{"compound": "Mg3O2", "space_group": "P-3m1, no. 164", "method": "r²SCAN", "atomic volume [Å³ per atom]": 11.6}
{"compound": "LiAgFeNbO5", "space_group": "Cmc21", "method": "r²SCAN", "atomic volume [Å³ per atom]": 12.1}
{"compound": "Al3Se6Y", "space_group": "P2/m, no. 10", "method": "r²SCAN+rVV10", "atomic volume [Å³ per atom]": 27.2}
{"compound": "CrNbO5", "space_group": "Pnma, no. 62", "method": "r²SCAN+U+rVV10", "atomic volume [Å³ per atom]": 16.2}
{"compound": "BaO6Ru2", "space_group": "P-31m, no. 162", "method": "HSE", "atomic volume [Å³ per atom]": 14.8}
{"compound": "GeLa2Pt", "space_group": "P21/m, no. 11", "method": "r²SCAN", "atomic volume [Å³ per atom]": 26.7}
{"compound": "LiMn2Pd3", "space_group": "C2/m, no. 12", "method": "r²SCAN", "atomic volume [Å³ per atom]": 14.4}
{"compound": "Rh2PdSi3", "space_group": "P21/c", "method": "r²SCAN", "atomic volume [Å³ per atom]": 14.1}